Computed values

Task: estimate the r2SCAN+rVV10 result for Se7 Ta1 Te1 Zr3 (Cm).
Answer: DOS near EF (about ±0.4 eV) 0.317 states/eV per atom

Q: What does optPBE-vdW give for Au_Pt in Al1 Cu3 Pt4 (C2/m) (1 in 16)?
A: The DOS near EF (about ±0.4 eV) is 0.400 states/eV per atom.

Q: What does r²SCAN give for Pb substituting for Li (4-fold site) in Li8IrO6 (R-3) (6.25% Pb)?
A: The DOS near EF (about ±0.4 eV) is 0.163 states/eV per atom, the near-EF spin polarization is -36.79 %, the total spin magnetic moment of the cell is 1 μ_B and the highest spin magnetic moment among all atomic sites is 0.548 μ_B.

Task: estimate the vdW-DF2 result for Cu_i (q = 0) in Pt2 Se10 Ta2 Zr1 (P3m1) (45-atom cell).
Answer: DOS near EF (about ±0.4 eV) 0.274 states/eV per atom

Q: What does HSE12 give for V_Co (q = 0) (next to 2 Ag, 4 Co and 6 Cu) in Ag2 Co3 Cu3 (Cm) (24-atom cell)?
A: The DOS near EF (about ±0.4 eV) is 0.232 states/eV per atom.

Q: What does SCAN+rVV10 give for Ga8 Ta1 Te7 (Pm) (middle pair)?
A: The DOS near EF (about ±0.4 eV) is 0.294 states/eV per atom.

Q: What does HSE12s give for Cs substituting for Ba in BaAg2In2 (Cmme) (1 in 6)?
A: The DOS near EF (about ±0.4 eV) is 0.536 states/eV per atom.

Task: estimate the LDA result for Ag_i (q = 0) in Ag1 Ca1 Si2 Zn1 (I-4m2) (25-atom cell).
Answer: DOS near EF (about ±0.4 eV) 0.185 states/eV per atom

Q: What does BEEF-vdW give for Cu_Sn in alpha-Sn (1 in 32)?
A: The DOS near EF (about ±0.4 eV) is 0.321 states/eV per atom.

Task: estimate the GGA-PBEsol result for Au_Pd in Pd1 Rh7 (Fm-3m) (1 in 4).
Answer: DOS near EF (about ±0.4 eV) 1.519 states/eV per atom

Q: What does SOGGA give for Zr_Hf in Ga1 Hf2 Mn3 (R-3m) (1 in 8)?
A: The DOS near EF (about ±0.4 eV) is 1.110 states/eV per atom.

Q: What does HSE06 give for Ba5 Ga5 Si1 (P-6m2) (remark: doubtful)?
A: The DOS near EF (about ±0.4 eV) is 0.265 states/eV per atom.